Q: What does r2SCAN give for BiBa2F (Pnma)?
A: The formation energy per atom is -2.2 eV/atom.

Q: What does r²SCAN+U give for NaFe5WO11 (P63mc)?
A: The average volume per atom is 11 Å³ per atom.

Q: What does r²SCAN+U give for Co3Rb4F12 (C2/m)?
A: The average volume per atom is 15 Å³ per atom.

Q: What does the RPA on the volume (on PBEsol's orbitals) give for TiBeN2 (P3m1)?
A: The V0 (RPA) is 8.86 Å³ per atom.

Task: estimate the r2SCAN result for K3VO8 (I-42m).
Answer: electronic contribution to the dielectric constant from r2SCAN 2.80

Q: What does HSE06 give for MgCu2S2 (P-3m1)?
A: The computed Eg (direct) is 2.31 eV.

Q: What does r2SCAN give for RuLiB (P4/nmm) (treated as non-magnetic)?
A: The average volume per atom is 13 Å³ per atom.

Task: estimate the PBE result for RbGdTiO4 (P4/nmm).
Answer: average volume per atom 15 Å³ per atom

Task: estimate the r2SCAN result for Co2La2Cl (P-6m2).
Answer: average volume per atom 23 Å³ per atom

Task: estimate the optB86b-vdW result for demicheleite-(Br) (BiSBr) (Pnma).
Answer: density 6.51 g/cc and energy above the convex hull of competing phases -34 meV atom⁻¹
When it is measured, the density is 6.83 g/cm³ (298 K, X-ray).

Task: estimate the r2SCAN result for CaIrBO5 (C2/c).
Answer: formation energy per atom -2.0 eV/atom

Q: What does r²SCAN+rVV10 give for VCdAsO6 (Cm)?
A: The incompressibility is 77 GPa.

Task: estimate the r2SCAN result for CoRb2F6 (I4/mmm).
Answer: total magnetic moment per atom 0.1 μB/atom

Q: What does DD-r²SCANH with spin-orbit coupling give for RhBa2H5 (Pmn21)?
A: The DD-r²SCANH direct–fundamental gap difference Eg,dir − Eg is 0.05 eV.

Q: What does PBE give for BeIrLa (P4/nmm)?
A: The average volume per atom is 22 Å³ per atom.

Task: estimate the HSE06 result for Ba2H3Cl (P-3m1).
Answer: computed Eg (direct) 3.53 eV